Calculated properties

According to r2SCAN, CrCo₃ in Pmmn (remark: doubtful; without LO-TO splitting) has a highest zone-center phonon frequency of 289 cm-1. According to MACE-MPA-0 (machine-learned potential), Na₂IrBr₅ in P4/mmm (remark: without LO-TO splitting) has a highest zone-center phonon frequency of 247 cm-1. According to PET-OMat-S (machine-learned potential), LaNiPd₃In in R3m (remark: without LO-TO splitting) has a highest zone-center phonon frequency of 246 cm-1. According to MACE-MPA-0 (machine-learned potential), MgCdNi₄Ga₂ in Cmmm (remark: without LO-TO splitting) has a highest zone-center phonon frequency of 306 cm-1. According to r2SCAN, RbK₅P₂ in P3m1 (remark: without LO-TO splitting) has a highest zone-center phonon frequency of 173 cm-1. At the PBEsol level, Pt₂Cu₂Al in R-3m (remark: without LO-TO splitting) shows a highest zone-center phonon frequency of 326 cm-1. According to PET-OMat-S (machine-learned potential), Sc₂PdAg in Fm-3m (remark: without LO-TO splitting) has a highest zone-center phonon frequency of 216 cm-1. According to MACE-MPA-0 (machine-learned potential), Rb₂Sb₂TeSe₃ in P1 (remark: without LO-TO splitting) has a highest zone-center phonon frequency of 203 cm-1. At the PBEsol level, hexagonal Li₃Sb in P6₃/mmc (remark: without LO-TO splitting) shows a highest zone-center phonon frequency of 424 cm-1. According to PBEsol, KSrCO₃F in P-6m2 ((0001) plane strained biaxially by -1%) (remark: without LO-TO splitting) has a highest zone-center phonon frequency of 1437 cm-1. According to SevenNet-l3i5 (machine-learned potential), Ce₂Ni₄InSi₃ in P-4m2 (remark: without LO-TO splitting) has a highest zone-center phonon frequency of 373 cm-1. At the PBEsol level, AgCuS in Cmcm (remark: without LO-TO splitting) shows a highest zone-center phonon frequency of 312 cm-1.